DFT results

crystal & case & method & remark & minimum Mo–Mo bond length [Å] & largest bonded Mo–Mo distance [Å] & molybdenum–tungsten bond distance to the adsorbate [Å] & molybdenum–chlorine bond distance to the adsorbate [Å] \\
\hline
pristine molybdenum (110) substrate & surface Mo atom (bonded to 10 Mo, and to W and Cl of the adsorbate; level with the adsorbate-free surface's top heavy atom; one of 2 alike) beside the adsorbed product of the step WCl5 → WCl4* + Cl*, adsorbed at an areal density of 0.89/nm² & r2SCAN+rVV10 & the product may have lower forms & 2.67 & 3.17 & 2.49 & 2.53 \\